the reactant complex of the gas-phase ligand exchange Mo(N(CH3)2)4 + Al(CH3)2Cl → Mo(N(CH3)2)3Cl + Al(N(CH3)2)(CH3)2 (singlet) was studied in ωB97X-V, where its distance between the Al and N atoms that become bonded in the reaction equals 1.96 angstrom and its Mayer bond order of the Al–N bond formed in the reaction equals 0.54.
Within r2SCAN + Boltzmann transport with a constant mean free path, LaGa6 (space group P4/nbm) (r2SCAN structure) (remark: not checked against measurements) is found to have a [ρ(B) − ρ(0)]/ρ(0) (orbital, B ⊥ J, mean of three axes, Bλ = 100 T nm) of 4.2 %, a [ρ(B) − ρ(0)]/ρ(0) (orbital, B ⊥ J, mean of three axes, Bλ = 1000 T nm) of 97 %, a longitudinal orbital MR (three-axis average, field × mean free path = 100 T nm) of 0.45 % and a longitudinal orbital MR (three-axis average, field × mean free path = 1000 T nm) of 5.7 %.
Within r2SCAN+rVV10, Sb-doped puckered SnS monolayer, Sb on the Sn sublattice, free-standing (remark: such values missed their lab check) is found to have an E(+1/−1) - E_VBM of 1.27 eV, an E_CBM - E(+1/−1) of 0.60 eV and a Fermi-level position of the +1/-1 charge-state transition, with the vacuum level as zero of -3.69 eV.
B on the C site next to B on the C site (B_{C}–B_{C}) in 4H-carborundum (space group P6_3mc, #186) (4H polytype, charge +1, spin 1/2, on the quasi-cubic site of C and the quasi-cubic site of C, about C1 symmetry, nucleus: Si with 3 C at 1.88 to 1.89 Å and 1 B at 1.95 Å, 3.46 Å from the atom with the most spin) was studied in r2SCAN on HSE06 geometries (remark: probably depends on the cell's size; the isotropic part lacks core polarization), where its ²⁹Si a_iso equals 9.84 MHz and its anisotropic HF interaction constant b for ²⁹Si (defined by A∥ = a + 2b) equals -3.39 MHz.
Within DFT-PBEsol, Sc/F co-substituted anatase TiO2 with 1 Sc on the Ti sublattice and 1 F on the O sublattice per 16 f.u. (lowest arrangement found, stress-free, space group Pmm2, the ideal anatase cell's axes a ≤ b, single domain at 0 K and fixed strain) (remark: the same calculation in r2SCAN+rVV10 missed its lab check) is found to have a secant permittivity along b between ±1 MV/cm of 71.4, a b-axis polarization induced by an electric field of 1 MV/cm of 6.23 μC cm⁻² and an ESD at 1 MV/cm along b of 3.01 J/cm³.
Within r2SCAN+rVV10, dicarbonyl(methylcyclopentadienyl)(nitrosyl)molybdenum adsorbed on Mo (110), bare (1.12 nm² cell) (remark: the adsorbed molecule has a nearly broken bond) is found to have a closest N···Mo contact, N of the molecule to Mo of the surface of 2.09 angstrom, a closest C···Mo contact, C of the molecule to Mo of the surface of 2.18 angstrom, a closest O···Mo contact, O of the molecule to Mo of the surface of 2.08 angstrom, a Δd_max(N–O)/d0 upon adsorption of 24 % and a net Bader charge of the adsorbed molecule of -2.99 e.
Within DFT-r2SCAN, N on the O site next to a H interstitial (N_{O}–H_{i}) in alpha-aluminium oxide (space group R-3c, #167) (charge 0, C1 symmetry, atom: the defect's N, with 1 H and 4 Al as neighbours) is found to have a largest principal self-force constant with all other atoms frozen of 49.6 eV/Å², a middle eigenvalue of the on-site force-constant matrix with all other atoms held fixed of 30.3 eV/Å² and an on-site force constant along the softest direction (all other atoms fixed) of 20.2 eV/Å².
the head-to-tail 90° domain wall on (101) in tetragonal PbTiO3 was studied in HSE06 on r2SCAN+rVV10 geometries (remark: not checked against measurements), where its theoretical bandgap energy (of a single domain, on the supercell's k-mesh) equals 2.92 eV, its theoretical bandgap energy (with the walls, on the supercell's k-mesh) equals 2.96 eV, its valence band maximum referenced to the monodomain VBM equals -0.01 eV, its conduction band edge energy referenced to the single-domain conduction band edge equals 0.03 eV and its size of the potential step across the wall equals 0.12 eV.